Computed values

Task: estimate the PBE0-D3(BJ)/SMD//B3LYP-D4 result for Si–N bond cleavage by aqueous H₂F₃⁻ in the silicon nitride cluster model Si(NH₂)(OH)₂-NHSiH₃ (3 further explicit waters, etchant at 1 mol/L, associative path) (remark: this method missed its lab check).
Answer: product-complex free energy at 25 °C, referenced to the free reactants -70.8 kJ mol⁻¹